DFT results

We ran DFT-PBEsol on N-doped Ag Σ5 (210)[001] symmetric tilt grain boundary (fcc) (solute concentration at the boundary of 1 atom/0.75 nm²) (remark: the same calculation in r2SCAN missed its lab check) and found that its solute trapping energy at the most stable trap site relative to an interstitial site in bulk Ag, negative if trapped is -0.54 eV.